First-principles data

Task: estimate the r2SCAN+rVV10 result for BaAl2As2 [No. 14].
Answer: single-crystal elastic constant C46 7.2 GPa

Q: What does r²SCAN give for Ba2GaF8 [P-1]?
A: The single-crystal elastic constant C44 is 30.6 GPa, the single-crystal elastic constant C55 is 34.5 GPa, the single-crystal elastic constant C66 is 25.0 GPa, the single-crystal elastic constant C14 is -3.5 GPa, the single-crystal elastic constant C15 is 3.0 GPa and the single-crystal elastic constant C16 is -8.0 GPa.

Task: estimate the r²SCAN result for Mg3PdGa3 [No. 12].
Answer: single-crystal elastic constant C46 3.0 GPa

Q: What does r²SCAN give for Sc3PdS [Cmcm]?
A: The single-crystal elastic constant C44 is 33.3 GPa, the single-crystal elastic constant C55 is 41.3 GPa and the single-crystal elastic constant C66 is 63.6 GPa.